Calculated properties

| Crystal | Symmetry | Case | Functional | Total magnetization of the cell [Bohr magnetons] | max. atomic spin moment ms [Bohr magnetons] |
|---|---|---|---|---|---|
| TiTa3O6 (titanium tantalum oxide) | R-3, #148 | Cl_O (4-fold site), substituted fraction x = 1/24 | r²SCAN+D3(BJ)-ATM | 0.999 | 0.176 |
| MgBeZn2O4 (magnesium beryllium zinc oxide) | I-42m, #121 | Au_Mg, substituted fraction x = 1/4 | mBJ | 1 | 0.384 |
| Cs2IrF2Br4 | C2/m, #12 | Al_Ir, substituted fraction x = 1/4 | DFT (r2SCAN) | 3.943 | 0.722 |
| AgCu2PS4 | Pmn21, #31 | I_S (site 2 of 3), substituted fraction x = 1/16 | DFT (r2SCAN) | 1 | 0.217 |